* ordered Mg0.5Cd0.5Se [#33]: DFT-r2SCAN D_calc 4.44 g/cm³, energy relative to competing phases 2 meV per atom, cohesive energy 3.08 eV atom⁻¹
* InSb2Se3 [P-3m1]: r2SCAN+rVV10 D_calc 5.99 g/cm³, energy relative to competing phases 26 meV per atom, cohesive energy 3.11 eV atom⁻¹, D(EF) 0.01 per eV per atom
* BaMg8Al4 [#139]: DFT-r2SCAN D_calc 2.51 g/cm³, energy relative to competing phases 15 meV per atom, cohesive energy 2.41 eV atom⁻¹, D(EF) 0.37 per eV per atom
* Li2Y2Zn15 [#166]: DFT-r2SCAN D_calc 6.59 g/cm³, energy relative to competing phases -7 meV per atom, cohesive energy 2.06 eV atom⁻¹, D(EF) 0.32 per eV per atom
* Rb3SbSe3 [P213]: r2SCAN+rVV10 D_calc 3.97 g/cm³, energy relative to competing phases -95 meV per atom, cohesive energy 3.04 eV atom⁻¹
* Ag18MnN6Se5O18 [#1]: DFT-r2SCAN D_calc 6.50 g/cm³, energy relative to competing phases 347 meV per atom, cohesive energy 3.21 eV atom⁻¹
* Hg5Br2 [C2/c]: r2SCAN+rVV10 D_calc 9.94 g/cm³, energy relative to competing phases 41 meV per atom, cohesive energy 1.19 eV atom⁻¹
* InSbS4 [#10]: rev-vdW-DF2 D_calc 4.41 g/cm³, energy relative to competing phases 96 meV per atom
* Cu2MnSiTe4 [I-42m]: DFT-r2SCAN D_calc 5.49 g/cm³, energy relative to competing phases 21 meV per atom, cohesive energy 3.33 eV atom⁻¹
* CsHg2Br5 [P21/m], no spin: r2SCAN+rVV10 D_calc 5.75 g/cm³, cohesive energy 2.16 eV atom⁻¹
* CuGe53 [#216]: DFT-r2SCAN D_calc 5.29 g/cm³, energy relative to competing phases 26 meV per atom, cohesive energy 3.85 eV atom⁻¹, D(EF) 0.09 per eV per atom
* NaLaSe2 [#166]: r2SCAN+rVV10 D_calc 4.74 g/cm³, energy relative to competing phases -46 meV per atom, cohesive energy 4.70 eV atom⁻¹